| Compound | Case | Theory | Remark | Molecular ΔE_ads (negative for binding) [eV] |
|---|---|---|---|---|
| clean Cu(111) | tetrakis(dimethylamido)hafnium adsorbed on a full inhibitor layer of CF3COOH (bound by CF3COOH → C2O2F3* + ½ H2; 6.1 per nm²), 1.48 nm² surface unit cell | optB88-vdW//r2SCAN+rVV10 | not checked against measurements; the adsorbed precursor is ionized, so this holds only at about one per cell | -1.33 |